BiVAs2Cl2 in P-6m2
functional: PBE+D3(BJ)
V/N: 21.1 Å³ per atom

tetragonal HfRuSr2O6 in No. 123
functional: DFT-PBE
density of states within about 0.2 eV of the Fermi energy: 0.286 states/eV per atom